Calculated properties

Formula; Symmetry; System; Method; Result
double perovskite Cs₂AgInF₆; Fm3̄m, cubic; -; the Bethe-Salpeter equation (on r2SCAN's bands); "S1 exciton binding energy (BSE) 1.452 eV; offset of the lowest optically bright exciton above S1 1361 meV; singlet–triplet exchange splitting of the lowest exciton 397.3 meV"
Sr(PF₆)F; P2₁/c, monoclinic; gap: G0W0; the Bethe-Salpeter equation (on r2SCAN's bands); "S1 exciton binding energy (BSE) 1.491 eV; energy difference ΔE between the first non-dark singlet state and the lowest singlet state 95 meV; singlet–triplet exchange splitting of the lowest exciton 217.0 meV"